DFT results

Compound	Functional	Remark	Surface reaction energy ΔE, each adsorbate in its own cell [eV]
CH3C(O)CHC(CH2)O(ads) → CH2C(O)CHC(CH2)O(ads) + H(ads) on the Ru(10-15) surface	r2SCAN+rVV10//rev-vdW-DF2	not checked against measurements	-0.79